Calculated properties

Q: What does r2SCAN+rVV10 give for V/N co-doped o-HfO2 (nonpolar Pbcn, V on 3.12% of cation sites, N on 1.56% of anion sites) (zero external stress, random alloy modelled by one Hf31VO63N SQS)?
A: The N effective coordination number is 1.0 and the average bond distance of N to its bonded neighbors is 1.663 Å.

Task: estimate the r2SCAN+rVV10 result for wurtzite GaN with Li on 8.33% of the cation sites and Nb on 8.33% of the cation sites (stress-free, one quasi-random Ga40Li4Nb4N48 cell).
Answer: N effective coordination number 3.9 and average bond distance of N to its bonded neighbors 1.951 Å

Q: What does r2SCAN+rVV10 give for GaN in the NaCl (B1) structure containing 16.7% zinc and 16.7% hafnium on the metal sites (zero external stress, random alloy modelled by one Ga32Zn8Hf8N48 SQS)?
A: The N effective coordination number is 5.8 and the average bond distance of N to its bonded neighbors is 2.141 Å.

Task: estimate the r2SCAN+rVV10 result for wurtzite Al0.67Sc0.33N alloyed with In at 2.08% of the cation sites (zero external stress, random alloy modelled by one Al31Sc16InN48 SQS).
Answer: N effective coordination number 3.8 and average bond distance of N to its bonded neighbors 1.951 Å

Q: What does r2SCAN+rVV10 give for zinc blende Ga0.75Sc0.25N with In on 12.5% of the cation sites (stress-free, one quasi-random Ga30Sc12In6N48 cell)?
A: The N effective coordination number is 3.9 and the average bond distance of N to its bonded neighbors is 2.002 Å.

Q: What does r2SCAN+rVV10 give for HfO2:(V,N) in the polar Pca2₁ phase, 12.5% cation-site V and 6.25% anion-site N (zero external stress, random alloy modelled by one Hf28V4O60N4 SQS)?
A: The N effective coordination number is 1.0 and the average bond distance of N to its bonded neighbors is 1.648 Å.